Calculated properties

AlH(dmap) adsorbed on Al/Cu-terminated η2-CuAl(001) (axes b < c < a), dmap: 1-dimethylamino-2-propoxide | rev-vdW-DF2 | work function change on adsorption (one adsorbate per 1.23 nm²) -1.45 eV | highest harmonic wavenumber of the adsorbate 3040 cm-1
NH2 adsorbed on the Si-terminated (112) surface of tetragonal MoSi2 precovered with Si at 16.9 nm⁻², supercell area of 1.24 nm² | rev-vdW-DF2 (remark: the surface itself rearranges; the layer rearranges into a lower form than its reference) | work function change on adsorption -0.39 eV